DFT results

Calculations on Mn4CoSiB2 [C2/m, No. 12] with r2SCAN meta-GGA yield a volume per atom of 10.1 Å^3/atom.
Calculations on NbMn6Al6Si8 [I4/mmm, No. 139] with r2SCAN meta-GGA yield a shear modulus of 148 GPa and a Young's modulus of elasticity of 350 GPa.
Calculations on MgGeSb2 [I-42d] with HSE06 hybrid DFT yield a theoretical Eg of 0.93 eV.
Calculations on Y4Sc5Zr2Rh9B16 [P-6m2, No. 187] with r2SCAN meta-GGA yield a volume per atom of 12.7 Å^3/atom.
With r2SCAN+U, we obtain for Cu2NiWO5 [P-1, No. 2] a volume per atom of 13.7 Å^3/atom.
Calculations on Ag4NiTe4 [P21/m, No. 11] with r2SCAN+rVV10 yield a formation energy of -0.08 eV/atom.
Calculations on MgCd3S4 [I-42m, No. 121] with r2SCAN meta-GGA yield a total magnetic moment per atom of 0.00 μB/atom.
Calculations on Zn2AuInO4 [R-3m] with r2SCAN meta-GGA yield an electronic part of the relative permittivity at the r²SCAN level of 5.22.
With HSE06 hybrid DFT, we obtain for Th5AsP3 [Cm, No. 8] a formation energy of -1.46 eV/atom.
Calculations on NiP [Cmc21, No. 36] with r2SCAN meta-GGA yield a formation energy of -0.44 eV/atom.
Calculations on Cs2Pt3Se4 [Fmmm, No. 69] with HSEsol yield a volume per atom of 28.9 Å^3/atom.
Calculations on Bi2Se3 [Pnnm] with r2SCAN+rVV10 yield a formation energy of -0.36 eV/atom. Experimentally, Bi2Se3 (R-3m) has a formation enthalpy of -33.5 kcal/mol (298 K, high-temperature calorimetry).
With DFT (PBEsol), we obtain for CoBe3 [Pm-3m, No. 221] a shear modulus of 78 GPa and a Young's modulus of elasticity of 204 GPa.
With DFT (PBEsol), we obtain for Nb3Mn3GeSiB [P-6, No. 174] a bulk elastic modulus of 225 GPa.
With r2SCAN meta-GGA, we obtain for BaZn4O5 [Cmmm] a D_calc of 6.38 g/cm^3, a decomposition energy ΔEd (compound minus competing phases) of 52 meV/atom and an atomisation energy per atom of 4.05 eV/atom.
With r2SCAN+DMFT at 600 K with a fixed double counting, paramagnetic, we obtain for Co5Cu3Be6 [P4/mmm, No. 123] (double counting: fixed, bands: r2scan, kelvin: 600) an energy gap from paramagnetic DMFT of 0.0 eV, a maximum persistent local magnetic moment along one axis in the paramagnetic state (DMFT) of 0.92 μ_B and a largest equal-time local moment ⟨m_z²⟩^(1/2) from dynamical mean-field theory (DMFT) of 1.58 μ_B.
With r2SCAN+rVV10, we obtain for HgGeMoBr6 [P-1] a theoretical minimum direct band gap of 1.78 eV.
With r2SCAN meta-GGA, we obtain for CaLaO2 [P-3m1] a formation energy of -3.11 eV/atom.
With r2SCAN+U, we obtain for Sr2YMnO5 [P4/nmm] a theoretical Eg of 1.34 eV.
With r2SCAN meta-GGA, we obtain for MgMn2Ga [I4/mmm, No. 139] a maximum atomic magnetic moment μ_max of 3.84 μ_B, a magnetization of 0.00 T, an absolute spin polarisation at the Fermi level of 0.00 % and a magnetic energy difference ΔE = E_other − EFM (lowest-energy other order) of -12.8 meV per magnetic atom.
Calculations on an Al3RhO6(20-1) slab [P21/c, No. 14] with r2SCAN+rVV10 yield a specific surface energy of 1.40 J/m2.
Calculations on Au6AlP3 [P-3, No. 147] with r2SCAN+rVV10 yield a theoretical Eg of 0.00 eV.
Calculations on CdAlSbSe [R3m] with r2SCAN+rVV10 yield a D_calc of 4.93 g/cm^3, a decomposition energy ΔEd (compound minus competing phases) of -15 meV/atom and an atomisation energy per atom of 3.16 eV/atom.
With r2SCAN meta-GGA, we obtain for Li2Cu4AlAsCl [P4/nmm, No. 129] a volume per atom of 14.5 Å^3/atom.